r²SCAN predicts that RbZnAuS₂ (space group Cccm) has a shear modulus μ of 11 GPa and a Young's modulus of elasticity of 28 GPa.

r²SCAN gives GaAl₂Te₃ (space group C2/m) a cell volume per atom of 33 A^3/atom.